Calculated properties

SnGeO4 in Cmmm, +1.5% shear strain between [010] and [001]
functional: rigid-ion Morse (force field)
energy relative to the unstrained cell: 0.666 meV/atom
shear stress: 1.339 GPa

Mn2NiO3 in P-3m1, -1.6% uniaxial strain along [0001]
functional: CHGNet 0.3.0 (machine-learned potential)
energy relative to the unstrained cell: 0.862 meV/atom
uniaxial stress, positive in tension: -1.583 GPa

MgZnO2 in R3m, +2.4% biaxial strain in the (0001) plane, other dimensions held
functional: PET-OMat-S (machine-learned potential)
energy relative to the unstrained cell: 12.33 meV/atom
mean in-plane stress, positive in tension: 6.344 GPa

Bi2Te3 in R-3m, +2.4% biaxial strain in the (0001) plane, other dimensions held
functional: PBE+D3
energy relative to the unstrained cell: 10.45 meV/atom
mean in-plane stress, positive in tension: 1.930 GPa

AgNi2Al in P3m1, -3.6% biaxial strain in the (10-10) plane
functional: MACE-MPA-0 (machine-learned potential)
energy relative to the unstrained cell: 24.38 meV/atom
mean in-plane stress, positive in tension: -8.196 GPa

wurtzite MgTe in P63mc, +4.5% biaxial strain in the (10-10) plane
functional: RPBE
energy relative to the unstrained cell: 21.82 meV/atom
mean in-plane stress, positive in tension: 2.205 GPa

Y3Pd4 in R-3, +1.5% uniaxial strain along [0001]
functional: PET-MAD-S 1.6 (machine-learned potential)
energy relative to the unstrained cell: 1.139 meV/atom
uniaxial stress, positive in tension: 1.180 GPa

SnSi11 in P-4m2, +3% biaxial strain in the (001) plane, other dimensions held
functional: r2SCAN meta-GGA
energy relative to the unstrained cell: 23.85 meV/atom
mean in-plane stress, positive in tension: 5.643 GPa